| Crystal | Symmetry | Method | Shear modulus (Hill average) [GPa] | Young's modulus (Hill average) [GPa] | Elastic constant C11 [GPa] | Elastic constant C12 [GPa] | Elastic constant C13 [GPa] | Elastic constant C33 [GPa] |
|---|---|---|---|---|---|---|---|---|
| Zr2CTe | P63/mmc | SevenNet-0 (machine-learned potential) | 66.19 | 168.9 | 189.7 | 74.87 | 87.38 | 268.8 |
| trigonal Hg2Mg4Se3Te3 | P3m1 | r2SCAN+D3(BJ) | 13.07 | 35.73 | 63.22 | 38.89 | 31.74 | 69.88 |